First-principles data

compound; case; functional; remark; ΔE relative to the wurtzite film [meV per formula unit]
calcium and zirconium co-doped AlN, hexagonal BN-like polymorph with planarity enforced, 8.33% and 8.33% of cation sites respectively; clamped to the wurtzite phase's (0001) plane at +3% biaxial strain, one quasi-random Al40Ca4Zr4N48 cell; DFT-r2SCAN; not checked against measurements; 189.7
planar-constrained hexagonal h-GaN with 8.33% of the cations replaced by In; clamped to the wurtzite phase's (0001) plane at +1% biaxial strain, one quasi-random Ga44In4N48 cell; r2SCAN+rVV10; not checked against measurements; 518.3
layered hexagonal (held flat) Al0.75Sc0.25N with O on 6.25% of the anion sites and compensating vacancies on 2.08% of the cation sites; clamped to the wurtzite phase's (0001) plane at 0% biaxial strain, one quasi-random Al35Sc12N45O3 cell; r2SCAN+rVV10; not checked against measurements; 282.9
magnesium and zirconium co-doped AlN, hexagonal BN-like polymorph with planarity enforced, 16.7% and 16.7% of cation sites respectively; clamped to the wurtzite phase's (0001) plane at +1% biaxial strain, one quasi-random Al32Mg8Zr8N48 cell; r2SCAN+rVV10; not checked against measurements; 194.0
h-BN-like AlN with 6.25% Si and 2.08% compensating vacancies on the cation sublattice, constrained to be planar; clamped to the wurtzite phase's (0001) plane at -3% biaxial strain, one quasi-random Al44Si3N48 cell; HSE06 on r2SCAN+rVV10 geometries; not checked against measurements; 633.0
planar-constrained hexagonal h-AlN with 33.3% of the cations replaced by Y; clamped to the wurtzite phase's (0001) plane at -3% biaxial strain, one quasi-random Al32Y16N48 cell; DFT-r2SCAN; not checked against measurements; 464.0
layered hexagonal (held flat) AlN with Ca on 16.7% of the cation sites and Si on 16.7% of the cation sites; clamped to the wurtzite phase's (0001) plane at +2% biaxial strain, one quasi-random Al32Ca8Si8N48 cell; DFT (LDA); not checked against measurements; 319.8
layered hexagonal (held flat) ZnO with Cd on 8.33% of the cation sites; clamped to the wurtzite phase's (0001) plane at -1% biaxial strain, one quasi-random Zn44Cd4O48 cell; DFT-PBEsol; not checked against measurements; 287.2
zinc and hafnium co-doped GaN, hexagonal BN-like polymorph with planarity enforced, 16.7% and 16.7% of cation sites respectively; clamped to the wurtzite phase's (0001) plane at -2% biaxial strain, one quasi-random Ga32Zn8Hf8N48 cell; r2SCAN+rVV10; not checked against measurements; 474.7
planar-constrained hexagonal h-GaN with 33.3% of the cations replaced by Lu; clamped to the wurtzite phase's (0001) plane at +3% biaxial strain, one quasi-random Ga32Lu16N48 cell; r2SCAN+rVV10; not checked against measurements; 210.8
layered hexagonal (held flat) GaN with Gd on 33.3% of the cation sites; clamped to the wurtzite phase's (0001) plane at +2% biaxial strain, one quasi-random Ga32Gd16N48 cell; DFT (LDA); not checked against measurements; 273.0
calcium and silicon co-doped GaN, hexagonal BN-like polymorph with planarity enforced, 8.33% and 8.33% of cation sites respectively; clamped to the wurtzite phase's (0001) plane at 0% biaxial strain, one quasi-random Ga40Ca4Si4N48 cell; HSE06 on r2SCAN+rVV10 geometries; not checked against measurements; 552.4